Computed values

r2SCAN ΔSCF on r2SCAN+rVV10 geometries gives a Hf atom (bonded to 4 N, and to 2 O of the surface) of intact adsorbed Hf(NMe2)4 on pristine (001) facet of m-HfO₂ (coverage 0.95 per nm²) (remark: its lab check passed, but had no case like this; the surface is metastable, as it has a lower form; partly dissociated, with a bond stretched by over 18%; includes a rearrangement of the slab; its calibration, in a metal, may not carry over; less sure for a transition metal in a compound) an EB(Hf 4f7/2) (adsorbate-free surface E_vac = 0, calibrated to one experimental line) of 21.05 eV.